Calculated properties

hybrid DFT (HSE06) predicts that Ba8N4BrClI2 (space group P2/m) has a calculated band-gap energy of 1.98 eV. rev-vdW-DF2 predicts that orthorhombic PdAl<sub>2</sub> (space group Pnma) has a density of states within about 0.4 eV of the Fermi energy of 0.245 states/eV per atom.